MgTi2O4 spinel (space group Fd-3m, No. 227) / PET-OMat-S (machine-learned potential) / min. optical phonon freq. at Γ (imag. as negative): 162.0 cm^-1
Sr2PbO4-type cadmium orthostannate, +2.4% shear strain between [001] and [010] / CHGNet 0.3.0+D3(BJ) (machine-learned potential) / min. optical phonon freq. at Γ (imag. as negative): 57.96 cm^-1
triclinic phosphorus(III) chloride (space group P-1, No. 2) / PET-OMAD-S+D3(BJ) (machine-learned potential) / min. optical phonon freq. at Γ (imag. as negative): 31.62 cm^-1
D022 TaPd3 (space group I4/mmm), +1.2% uniaxial strain along [100] / PET-MAD-S 1.6 (machine-learned potential) / min. optical phonon freq. at Γ (imag. as negative): 117.3 cm^-1